Within CCSD(T)//PBE0-D3(BJ), gaseous TiI4 (10 Pa in 100 Pa of N2) (remark: not checked against measurements) is found to have a base-10 logarithm of the equilibrium fraction of formula units that are monomeric at 100 °C of 0.0, a base-10 logarithm of the equilibrium fraction of formula units that are monomeric at 200 °C of 0.0, a base-10 logarithm of the equilibrium fraction of formula units that are monomeric at 300 °C of 0.0 and a base-10 logarithm of the equilibrium fraction of formula units that are monomeric at 400 °C of 0.0.